First-principles data

We ran PBE on the (11-20) surface of PtAs2 (platinum arsenide) [P-3m1, trigonal] (thickness t = 5.4 Å) and found that its surface energy is 0.80 J m⁻².